Simulation summary

We ran r2SCAN on the B-O pair (interstitial B and interstitial O) in Cu (space group No. 225) (108-site supercell) (remark: not checked against measurements; the lone B has another site of nearly the same energy) and found that its binding energy of the lowest-energy configuration found (positive = attractive) is 0.213 eV.